r²SCAN predicts that stolzite (lead(II) tungstate) has a principal component of the electric field gradient at the lead site of -3.77 ×10²¹ V/m², an electric field gradient asymmetry η at the lead nucleus of 0.00, a principal component of the electric field gradient at the tungsten site of 11.5 ×10²¹ V/m², an electric field gradient asymmetry η at the tungsten nucleus of 0.00, a principal component of the electric field gradient at the oxygen site of 2.25 ×10²¹ V/m² and an electric field gradient asymmetry η at the oxygen nucleus of 0.98.
r²SCAN predicts that HfNb3B4 (hafnium niobium boride) in #25 has a formation energy from the elements of -0.84 eV per atom.
r²SCAN gives Ir in R-3m a N(EF) of 1.01 per eV per atom.
r2SCAN+U predicts that Sr3Co2RuO9 in P1 has a bulk elastic modulus of 150 GPa.